{"formula": "Co1 Si2", "sg": "Fm-3m", "case": "cleavage along a (111) plane doped with S at Si sites, CaF2-type structure, S areal density 2.05 nm⁻² or 1 per 4 in-plane primitive cells, neutral supercell, cut between layers spaced 1.53 Å, Si outermost on both faces", "xc": "PBEsol on rescaled r²SCAN geometries", "remark": "not checked against measurements", "change in the rigid work of separation per S atom (from the pure crystal's) [eV]": -1.71, "peak traction (in rigid separation, estimated at r2SCAN's peak opening) [GPa]": 25.8, "relative change in the peak traction (from the pure crystal's, estimated at r2SCAN's peak opening) [%]": -11.5}